Calculated properties

Calculations on an O atom (bonded to 2 In and 2 Zn; 3.73 Å from the defect) at interstitial H (charge +1; as a hydroxyl; nearest metals Zn at 2.3 Å, Zn at 2.3 Å, In at 2.5 Å, In at 2.6 Å and In at 2.7 Å) in a-InZnO (In:Zn = 5:1) with DFT-r2SCAN (remark: such values missed their lab check; a learned potential made the glass) yield a ¹⁷O C_Q of -1.51 MHz and an asymmetry ηQ of the quadrupole coupling tensor of 0.10.
Calculations on gaseous ScCl2(NMe2) (name: dichloro(dimethylamido)scandium) with binary-encounter-Bethe (BEB) theory on G0W0 levels//ωB97X-D3(BJ) (remark: not checked against measurements) yield a total ionization cross section at an incident electron energy of 10 eV of 0.106 Å², a total ionization cross section at an incident electron energy of 12 eV of 0.591 Å², a total ionization cross section at an incident electron energy of 15 eV of 3.09 Å², a total ionization cross section at an incident electron energy of 20 eV of 7.51 Å², a total ionization cross section at an incident electron energy of 30 eV of 13.5 Å² and a total ionization cross section at an incident electron energy of 50 eV of 18.1 Å².